Within DD-RSH-CAM, the point defect Sr_Nb in monoclinic YNbO4 (site fraction 1/4) is found to have a theoretical gap between filled and empty levels of 1.192 eV, a net spin moment of the cell of 3 μB and a largest spin moment on one atom of 0.725 μB.

Within HSE, the point defect H_i⁰ in SrCa2CuF8 in P-1 (36-atom host supercell) (remark: doubtful: the cell's symmetry or starting geometry may have kept it from a lower structure) is found to have a theoretical gap between filled and empty levels of 0.057 eV.

Within HSE, the point defect Ir_Sn in pyrite-type SnO2 (site fraction 1/8) is found to have a theoretical gap between filled and empty levels of 1.457 eV, a net spin moment of the cell of 1 μB and a largest spin moment on one atom of 0.732 μB.

Within GGA-PBEsol, Sn substituting for In (site 3 of 3) in InAlPSb in Pmm2 (1 in 6) is found to have a theoretical gap between filled and empty levels of 0.000 eV.

Within HSEsol, the point defect Vac_Mo⁰ (site 1 of 2) in WMo2VTe8 in P3m1 (36-atom host supercell) (remark: doubtful: the moment doesn't fit the electron count, so bands are partly filled on this k-mesh) is found to have a theoretical gap between filled and empty levels of 0.000 eV, a net spin moment of the cell of 8 μB and a largest spin moment on one atom of 1.802 μB.

The point defect Al_Ge in GeSi6 in R-3m (site fraction 1/8) was studied in r²SCAN, where its theoretical gap between filled and empty levels equals 0.000 eV.

CsK11Ga12H12 in P1 (large pair separation) was studied in HSE (remark: doubtful), where its theoretical gap between filled and empty levels equals 0.074 eV.

The point defect As_N (next to 2 Ga and 2 In) in ordered In0.25Ga0.75N in P-4m2 (site fraction 1/16) was studied in LDA, where its theoretical gap between filled and empty levels equals 0.000 eV.

Within GGA-PBEsol, the point defect Se_As (site 1 of 2) in Al3PAsSb in P3m1 (site fraction 1/8) is found to have a theoretical gap between filled and empty levels of 0.000 eV.

Cs2AgAuTe2 in P-6m2 was studied in GGA-PBEsol, where its theoretical gap between filled and empty levels equals 0.000 eV.

As substituting for S in SiSSe in P-1 (1 in 12) was studied in DD-r2SCANH, where its theoretical gap between filled and empty levels equals 2.510 eV, its net spin moment of the cell equals 1 μB and its largest spin moment on one atom equals 0.403 μB.

Within HSE, Bi substituting for Ca in SrCa2As2 in P-3m1 (1 in 12) is found to have a theoretical gap between filled and empty levels of 0.000 eV.

The point defect In_Sr in double perovskite Sr2AlTaO6 (25% In substitution) was studied in LDA, where its theoretical gap between filled and empty levels equals 0.000 eV.

Within HSE, Ni substituting for Ag in AgInSe2 in R-3m (1 in 7) (remark: doubtful: the moment doesn't fit the electron count, so bands are partly filled on this k-mesh) is found to have a theoretical gap between filled and empty levels of 0.000 eV, a net spin moment of the cell of 2 μB and a largest spin moment on one atom of 1.530 μB.

The point defect Ir_Hg in HgO in P3221 (8.33% Ir substitution) was studied in DD-r2SCANH, where its theoretical gap between filled and empty levels equals 0.784 eV, its net spin moment of the cell equals 1 μB and its largest spin moment on one atom equals 0.592 μB.

The point defect Zr_Nb in Sr2InNbO6 in P21/c (site fraction 1/4) was studied in r2SCAN50, where its theoretical gap between filled and empty levels equals 0.000 eV, its net spin moment of the cell equals 1 μB and its largest spin moment on one atom equals 0.195 μB.

Within LDA, the point defect In_Ge (next to 3 Te) in GeSb2SeTe3 in Cm (site fraction 1/6) is found to have a theoretical gap between filled and empty levels of 0.000 eV.

The point defect Bi_As (site 2 of 2) in CaAs2 in P21/m (site fraction 1/16) was studied in N12-SX, where its theoretical gap between filled and empty levels equals 0.000 eV.

Within rSCAN, the point defect Sb_V in VWMoMn in F-43m (site fraction 1/8) (remark: doubtful: the moment doesn't fit the electron count, so bands are partly filled on this k-mesh) is found to have a theoretical gap between filled and empty levels of 0.000 eV.

Within SCAN+rVV10, In5P3AsSb in Cm is found to have a theoretical gap between filled and empty levels of 0.081 eV.

The point defect Cu_i⁰ in Ga2Al4N3P3 in P3m1 (48-atom host supercell) was studied in r2SCAN+D3(BJ), where its theoretical gap between filled and empty levels equals 0.000 eV.

Within HISS, the point defect Nb_Zr in a sheet of Hf2ZrS4Se2 (site fraction 1/4) is found to have a theoretical gap between filled and empty levels of 1.664 eV, a net spin moment of the cell of 1 μB and a largest spin moment on one atom of 0.689 μB.

Within GGA-PBEsol, the point defect Tl_Hg (site 4 of 5) in MgHg5SeTe5 in Cm (5% Tl substitution) is found to have a theoretical gap between filled and empty levels of 0.000 eV.

kesterite Cu2ZnSnSe4 in I-4 was studied in HSE, where its theoretical gap between filled and empty levels equals 0.784 eV.

Within HSE, the point defect Au_Zn (site 1 of 4) in Cd3HgZn4S8 in Pm (site fraction 1/8) is found to have a theoretical gap between filled and empty levels of 0.000 eV.

The point defect Sb_Si in CaAl2SiO6 in Cc (site fraction 1/4) was studied in r2SCAN0, where its theoretical gap between filled and empty levels equals 2.943 eV, its net spin moment of the cell equals 1 μB and its largest spin moment on one atom equals 0.360 μB.

Within HSE, the point defect Cu_Cd (site 2 of 3) in ordered Mg0.125Cd0.875O in P3m1 (site fraction 1/21) is found to have a theoretical gap between filled and empty levels of 1.281 eV and a largest spin moment on one atom of 0.778 μB.

Within HSE, NpB6 in P4/mmm is found to have a theoretical gap between filled and empty levels of 0.000 eV.

Within revPBE0, the point defect Ga_Hg (site 2 of 2) in MgCdHgS3 in P3m1 (site fraction 1/6) is found to have a theoretical gap between filled and empty levels of 0.000 eV.

Within optB86b-vdW, Sn2Pb19S15Se6 in Cm (large pair separation) is found to have a theoretical gap between filled and empty levels of 0.140 eV.

Within r2SCAN+D3(BJ)-ATM, the point defect Y_Ca in cubic CaSiO3 perovskite in Pm-3m (7.14% Y substitution) is found to have a theoretical gap between filled and empty levels of 0.000 eV.

Within RS-DDH, the point defect In_Sn in TlSnCl3 in R-3 (site fraction 1/6) is found to have a theoretical gap between filled and empty levels of 1.868 eV, a net spin moment of the cell of 1 μB and a largest spin moment on one atom of 0.449 μB.